Calculated properties

formula & system & functional & remark & O K-edge absorption onset shift relative to the same atom without the defect [eV] & ΔE_centroid (O K-edge XAS, relative to the same atom without the defect) [eV] \\
\hline
melt-quenched amorphous InGaZnO4 (quench rate 270 K/ps) & O atom (of a hydroxyl; neighbours Zn at 1.86 Å (which has 3 O), Zn at 1.96 Å (5 O); H at 0.983 Å; 0.98 Å from the defect) at interstitial H (charge +1; as a hydroxyl; nearest metals Zn at 2.3 Å, Zn at 2.4 Å, Ga at 2.5 Å, Ga at 2.8 Å and In at 3.2 Å) & r2SCAN with a full core hole & such values missed their lab check; a learned potential made the glass & 1.49 & 0.32 \\